First-principles data

With PET-OMat-S (machine-learned potential), we obtain for Nb2WReS8 (Pmm2) (Pmm2 order with 57% unlike pairs) (remark: doubtful: it includes the strain energy of another functional's geometry) an energy difference ΔE with respect to the Pmm2 arrangement having 0% dissimilar-atom pairs of -101.0 meV per atom.